Simulation summary

| compound | symmetry | theory | result |
|---|---|---|---|
| Be4MoO7 | P63mc, no. 186 | HSE06 | calculated least direct gap 3.23 eV |
| PtSbAs | Pca21, no. 29 | HSE06 | calculated least direct gap 0.82 eV; density 10.78 g/cm³; energy above competing phases 25 meV/atom |